Calculated properties

compound; case; theory; remark; result
oxygen vacancy, low-density amorphous InGaZnO4, 4.75 g/cc; model 3 (168 atoms/cell), Fermi level at EC, reservoir ½O2; HSE06 (relaxed in HSE06); "a learned potential made the glass; not checked against measurements"; "E_form (q = +2, most stable site) 2.69 eV; E_form (q = 0, most stable site) 2.29 eV"
hydrogen interstitial (H_i) in amorphous In-Zn oxide with In:Zn = 1:1; model 2 (162 atoms/cell), Fermi level at EC, reservoir ½H2; r²SCAN; "a learned potential made the glass; not checked against measurements"; "E_form (q = +1, most stable site) -1.46 eV; minimum E_form over sites (q = -1, non-hydride structures omitted at q = -1) 1.01 eV"
hydrogen interstitial (H_i) in amorphous Ga-Zn oxide with Ga:Zn = 1:1; model 1 (162 atoms/cell), Fermi level at EC, reservoir ½H2; HISS; "a learned potential made the glass; not checked against measurements; includes a lasting rearrangement of the glass"; formation energy of a hydroxyl with two nearby trapped electrons at the most stable site in charge state -1 -0.15 eV
interstitial H in amorphous In-Ga-Zn oxide (In:Ga:Zn = 4:2:3); 168-atom sample no. 4, Fermi level at the conduction band minimum, against ½H2; HISS; "a learned potential made the glass; not checked against measurements; includes a lasting rearrangement of the glass"; formation energy of a hydroxyl with two nearby trapped electrons at the most stable site in charge state -1 -0.09 eV